Crystal & Case & Theory & Remark & Quadrupole coupling C_Q of ¹¹⁵In [MHz] & Field-gradient asymmetry η \\
\hline
a-InGaZnO₄ model prepared by cooling at 270 K/ps & In atom (with a share of the trapped electrons; neighbours O at 2.13, 2.21, 2.25, 2.55 and 2.56 Å; nearest metal Ga at 2.62 Å; 2.05 Å from the defect) at an O vacancy holding one H (charge -1; as H on metal; the missing O was bonded to 1 In, 1 Ga and 2 Zn; nearest metals Zn at 1.8 Å, In at 2.0 Å, Ga at 2.2 Å, Zn at 2.3 Å and In at 3.4 Å) & LAK on r2SCAN geometries & such values missed their lab check, which had only other elements; a learned potential made the glass; it may ionize in a larger cell; metals trap two of the electrons, and in HSE06 such forms are almost never as stable as charge +1; includes a lasting rearrangement of the glass & -428 & 0.17 \\